At the ωB97M-V//ωB97X-D3(BJ) level, the gas-phase dissociation TiF2(NMe2)2 → TiF(NMe2)2 + F (remark: not checked against measurements) shows a 0 K bond dissociation energy of 5.98 eV.
At the LAK on r2SCAN geometries level, a Ga atom (bonded to 5 O; 3.35 Å from the defect) at an O vacancy holding one H (charge +1; as H on metal; the missing O was bonded to 1 In, 1 Ga and 1 Zn; nearest metals Zn at 2.0 Å, Ga at 2.0 Å, In at 2.5 Å, Ga at 2.7 Å and Ga at 3.1 Å) in amorphous InGaZnO4 (remark: such values missed their lab check; a learned potential made the glass; the sign means little, as η is near 1) shows a C_Q (e²qQ/h) of ⁷¹Ga of -9.8 MHz.
According to hybrid DFT (HSE06), a •Si≡O_3 centre near the Si(001)/SiO2 interface (model 2) (2.6 Å into the amorphous SiO2 from interface 1, total charge 0, reaction: Si• + HF → Si-F + H) (remark: one path at one site in one model; the released atom ends up bonded, not free; may include a change elsewhere in the stack; not checked against measurements) has a transition-state energy relative to the isolated neutral dangling bond and gas-phase HF of 0.73 eV and a reaction energy from isolated reactants to isolated products of -1.02 eV.
According to PBEsol + transition-state theory with r2SCAN vibrations, the Ru adatom on Ru/Si-terminated Pnma Ru2Si(010) (unreconstructed) (remark: the same calculation in r2SCAN missed its lab check on pure metals' adatoms; its lowest form is Ru on Si's site plus Si adatom; this ideal face wouldn't be stable in equilibrium) has a log10 of the single-defect diffusivity transverse to [100] in cm² s⁻¹ at 300 °C of -9.7, a log10 of the surface mass-transport diffusivity δD (cm³/s) at 100 °C across [100], stoichiometric crystal of -39.5, a log10 of the surface mass-transport diffusivity δD (cm³/s) at 300 °C across [100], stoichiometric crystal of -28.7 and a log10 of the surface mass-transport diffusivity δD (cm³/s) at 400 °C across [100], stoichiometric crystal of -25.7.
According to PBEsol on r2SCAN+rVV10 geometries, anatase SnO2 (stress-free, space group I41/amd, the ideal anatase cell's axes a ≤ b) (remark: this method missed its lab check) has an electronic dielectric constant along a of 4.14, a high-frequency dielectric constant along b of 4.14 and an optical dielectric constant along the c axis of 4.22.
According to DFT (r2SCAN), Cl at a vacancy trap on the Al sublattice of Al2Cu (space group I4/mcm) (remark: not checked against measurements) has a log10 of the vacancy concentration per host atom required to trap 50% of the Cl at 100 °C of -21.8, a log10 of the vacancy concentration per host atom required to trap 50% of the Cl at 400 °C of -12.5 and a log10 of the vacancy concentration per host atom required to trap 50% of the Cl at 800 °C of -8.2.
At the LDA on r2SCAN+rVV10 geometries level, a ferroelectric o-phase (Pca21) Hf0.5Zr0.5O2 (001) layer between two grounded Ti-terminated TiN (111) contacts (8 cation planes thick, ordered alloy, rock-salt TiN strained to fit the film, abrupt single-domain model, polarization counted from cubic fluorite, polarized from bottom to top, with one O vacancy between cation planes 7 and 8 from the bottom, on a site that is threefold in the bulk, one per 79 Å², neutral cell) (remark: not checked against measurements; the film became distorted at an interface) shows an uncorrected energy cost of creating a vacancy, taking O2 at 0 K as the reference state of 6.09 eV.
According to r2SCAN+rVV10 with HSE06 band edges, a Pb_W center in 2H-WSe2 (remark: spin-orbit coupling matters here, and is left out) has an acceptor level (-/0) above E_v of 0.61 eV, an acceptor level (-/0) below E_c of 0.90 eV, a double acceptor level (2-/-) above E_v of 1.06 eV and a double acceptor level (2-/-) below E_c of 0.45 eV.